DFT results

According to transition-state theory on r²SCAN+rVV10, the reaction Si-O + H2O → Si-OH + H-O of one molecule with one Si-O bond in amorphous Na2Si2O5 (at one 1.63 Å bond picked as typical, with the attacked Si bonded to 4 O, and the leaving O to 2 Si and 1 Na at angles of 117° and 122° to the bond) (remark: not checked against measurements; a learned potential made the glass; other bonds change too; the highest of 2 saddles; includes the molecule's move from another atom, where it may react more easily; rough, as the saddle's unstable mode wasn't resolved; a higher saddle may lie on the way; no tunnelling or back reaction) has a log10 of the prefactor in s⁻¹ (including the zero-point term, 25 °C) of 12.8, a log10 of the prefactor in s⁻¹ (including the zero-point term, 400 °C) of 12.5 and a log10 of the prefactor in s⁻¹ (including the zero-point term, 900 °C) of 12.4.

At the TASK on r²SCAN+rVV10 geometries level, a shorted capacitor of wurtzite AlN (0001) between Pt(111) electrodes (10 cation planes thick, fcc Pt strained to fit the film, abrupt single-domain model) (remark: not checked against measurements; an electrode reconstructed) shows an out-of-plane electric field in the film (negative if it opposes the polarization) of 0.2 MV/cm.

At the transition-state theory with Eckart tunneling on r²SCAN-D4//ωB97X-D3(BJ) level, the gas-phase ligand exchange Rh(acac)(cod) + Al(CH3)3 → Rh(CH3)(cod) + Al(acac)(CH3)2 (acac: acetylacetonate, cod: 1,5-cyclooctadiene) (remark: not checked against measurements; in ωB97M-V at 300 °C it's limited by collisions, so only an upper bound; one step's saddle wasn't found in DFT; overstated, as the saddle lies below the reactants) shows a log10 of the rate constant in cm³ molecule⁻¹ s⁻¹ (100 °C, high-pressure limit) of -9.5, a log10 of the rate constant in cm³ molecule⁻¹ s⁻¹ (200 °C, high-pressure limit) of -9.5, a log10 of the rate constant in cm³ molecule⁻¹ s⁻¹ (300 °C, high-pressure limit) of -9.8 and a log10 of the rate constant in cm³ molecule⁻¹ s⁻¹ (400 °C, high-pressure limit) of -10.6.

According to r2SCAN, diffusion of In-site Ti via In vacancies in indium phosphide (InP) (path: the lowest for long-range travel, charge -2) (remark: this method missed its lab check) has a migration barrier at a hydrostatic volume change of -1.5% of 1.540 eV, a migration barrier at a hydrostatic volume change of +1.5% of 1.522 eV, a migration barrier at -2% biaxial strain in the (001) plane in the most favourable orientation of 1.421 eV, a migration barrier at +2% biaxial strain in the (001) plane in the most favourable orientation of 1.411 eV, a migration barrier at -1% strain under uniaxial stress along [110] in the most favourable orientation of 1.490 eV and a migration barrier at +1% strain under uniaxial stress along [110] in the most favourable orientation of 1.504 eV.

At the HSE06 level, interstitial Ni inside the layer of free-standing monolayer InSe shows a most stable charge with Fermi level in mid gap of 1 e, a highest stable charge of 1 e and a lowest stable charge of 0.00 e.

At the DD-r²SCAN level, the B-B pair (B<sub>Si</sub>–B<sub>Si</sub>) in 4H-silicon carbide (energetically preferred configuration in each charge state) (remark: the pair may not be bound; not checked against measurements) shows a transition level above valence band (-1/-2) of 1.35 eV, a pressure coefficient of the transition level's height above the valence band (-1/-2) of -11 meV/GPa and a pressure coefficient of the transition level's depth below the conduction band (-1/-2) of 14 meV/GPa.

According to rev-vdW-DF2 on r²SCAN+rVV10 geometries, the reaction Si-N + H2S → Si-SH + H-N of one molecule with one Si-N bond in Si<sub>44</sub>N<sub>62</sub>H<sub>26</sub> supercell representing amorphous SiN:H with 20 at% H (at one 1.79 Å bond picked for a low transition state, with the attacked Si bonded to 1 H and 3 N, and the leaving N to 1 H and 2 Si at angles of 119° and 126° to the bond) (remark: barely checked against measurements; the glass is a bond-switching model; probably about 0.2 eV too low, to judge by coupled cluster on molecules; includes a lasting rearrangement of the glass) has a transition-state energy (relative to the free gas and the empty glass) of 0.52 eV.

According to B2GP-PLYP-D3(BJ)//ωB97X-D3(BJ), SnO⁻ formation by electron attachment to gas-phase SnOI with loss of a neutral iodine atom (remark: not checked against measurements) has a thermochemical threshold energy at 0 K of -0.01 eV.

At the ωB97M-V/SMD//B3LYP-D4 level, Si-O bond breaking by OH⁻ in the water-solvated Si(CH<sub>3</sub>)(OH)<sub>2</sub>-OSiH<sub>3</sub> cluster model of a low-permittivity organosilicate (3 additional explicit water molecules, 1 M etchant, associative mechanism) (remark: this method missed its lab check) shows a Gibbs energy of the reactant complex relative to the separated reactants (25 °C) of -13.5 kJ/mol, a Gibbs energy of the first transition state relative to the separated reactants (Si-O forms, 25 °C) of 49.0 kJ/mol, a Gibbs energy of the intermediate relative to the separated reactants (adduct, 25 °C) of 26.4 kJ/mol, a Gibbs energy of the second transition state relative to the separated reactants (Si-O breaks, 25 °C) of 36.5 kJ/mol and a Gibbs energy of the product complex relative to the separated reactants (25 °C) of -12.1 kJ/mol.

At the B2GP-PLYP-D3(BJ)//ωB97X-D3(BJ) level, the gas-phase dissociation Co(allyl)(CO)2 → Co(CO)2 + allyl (remark: not checked against measurements; spin-contaminated) shows a bond dissociation energy at 0 K of 2.90 eV.

At the r²SCAN+rVV10 on r²SCAN geometries level, a single In impurity atom in glassy SiO<sub>2</sub> with 1 OH group to 6 Si (in charge state +3, E<sub>F</sub> = (E<sub>VBM</sub> + E<sub>CBM</sub>)/2, averaged over the most favourable site per cell) (remark: not checked against measurements; the glass is a bond-switching model; the glass settled further in some cells) shows a solution energy (against bulk In) of 5.54 eV and a solution energy (against a free In atom) of 2.89 eV.

According to ωB97X-D3(BJ), gaseous PbMe4⁺ (doublet, cation of: tetramethyllead) has a zero-point energy of 3.856 eV.